Computed values

- Co$_7$Ni intermetallic (space group Fm-3m): SevenNet-0 (machine-learned potential) lowest Γ-point phonon frequency excluding acoustic modes (imaginary reported as negative) 124.0 cm^-1
- AlSb (space group R-3m), at 6 GPa: GGA-PBEsol computed E$_{gap}$ 0.00 eV; vs experiment: AlSb (F-43m) at ambient pressure: band gap 1.58 eV (indirect)
- hafnium zirconium nitride (Hf$_2$Zr$_3$N$_4$) (space group P-3m1): r2SCAN-L volume 13.2 Å³/atom
- Ag$_6$Sn intermetallic (space group R-3m): GGA-PBEsol volume 17.6 Å³/atom
- RuNi3Rh3Al (space group R3m): SevenNet-0 (machine-learned potential) ΔE$_f$ -0.17 eV/atom
- Ru$_3$Ni$_2$Cu intermetallic (space group P4mm), biaxial ε$_∥$ = -1.5%, (001) plane: PET-OMAD-S (machine-learned potential) volume 12.1 Å³/atom
- Zr$_3$Ni$_4$Sb$_2$As$_2$ (space group I-42m): r²SCAN electron effective mass 0.43 m0
- TiVCr2N4 (space group Pm): r²SCAN density 5.839 g/cm^3, average nearest-neighbor distance ⟨d$_{NN}$⟩ 2.074 Å, unit cell dimension a 5.130 Å, length of lattice vector b 5.934 Å, lattice parameter c 7.254 Å, lattice parameter β (conventional cell) 90.02 deg
- CaPdP (space group Pmc21): EV93 computed E$_{gap}$ 0.00 eV
- Fe$_4$Co$_2$PtNi$_3$ intermetallic (space group Amm2): r²SCAN unit cell dimension a 3.465 Å, length of lattice vector b 3.694 Å, lattice parameter c 18.28 Å, density 10.11 g/cm^3, average nearest-neighbor distance ⟨d$_{NN}$⟩ 2.489 Å
- Sn$_3$Ge$_3$Se$_5$Te (space group P4mm), biaxial ε$_∥$ = -0.8%, (001) plane: HSE06 volume 25.6 Å³/atom
- triclinic CuWO$_4$: r²SCAN electronic DOS in a window of about ±0.4 eV centered on the Fermi energy 0.354 states/eV per atom
- Sc$_4$As$_3$S (space group Cmmm): BEEF-vdW ΔE$_f$ -1.50 eV/atom
- alpha-PbO2-type GeO$_2$, biaxial ε$_∥$ = -2%, (010) plane: HSE06 computed direct gap E$_g$,dir 4.391 eV, E$_{strained}$ − E$_{unstrained}$ 12.21 meV per atom, mean in-plane normal stress in the tension-positive convention -10.46 GPa; vs experiment: unstrained GeO2 (rutile, P42/mnm): band gap 4.68 eV
- ordered Hf$_{0.2}$Ti$_{0.8}$S$_2$ (space group P-3m1), biaxial ε$_∥$ = -1.5%, (0001) plane: HSE06+D3(BJ) computed direct gap E$_g$,dir 1.202 eV
- rock-salt CuH: GGA-PBEsol computed E$_{gap}$ 0.00 eV